Calculated properties

According to rev-vdW-DF2, a 3-atom Fe cluster on hydroxylated monoclinic HfO$_{2}$(-111), with 2.3 terminal OH and 2.3 bridging OH per nm² (putative global minimum, unreacted with the surface) (remark: the same calculation in r2SCAN+rVV10 missed its lab check; may include a change of the surface itself; rests on an intact structure that is metastable against reacting with the surface) has a reaction energy for cluster(N) → cluster(N−1) + isolated adatom, all adsorbed of 1.65 eV.
At the PBEsol level, a 6-atom gold nucleus on the clean InP(110) surface (putative global minimum, unreacted with the surface) (remark: the same calculation in r2SCAN+rVV10 missed its lab check; may include a change of the surface itself; rests on an intact structure that is metastable against reacting with the surface; the program warned about an electronic state; the flat form isn't level) shows a reaction energy for cluster(N) → cluster(N−1) + isolated adatom, all adsorbed of 1.13 eV.